Calculated properties

In3AlO6 [R3] by DFT-PBEsol → frequency of the lowest Γ-point optical mode (negative values denote imaginary frequencies) 132.2 cm^-1